Computed values

[r²SCAN+rVV10] SiH2Cl2 adsorbed on fluorinated rutile TiO2(110), with 5.2 terminal F and 5.2 bridging F per nm², coverage 0.87 per nm², intact (remark: the surface is metastable, as it has a lower form; at best metastable, as a reacted form is lower in r2SCAN+rVV10): shortest nonbonded distance from adsorbate Cl to surface Ti = 4.20 Å, largest change in Si-Cl bond length on adsorption = 0.005 Å, largest change in Si-H bond length on adsorption = -0.001 Å